SevenNet-0 (machine-learned potential) predicts that rutile vanadium dioxide (remark: doubtful: it relaxed to a cell whose proportions differ from the given one's by over 8%) has a lowest optical phonon frequency at Γ (imaginary shown as negative) of -65.87 1/cm.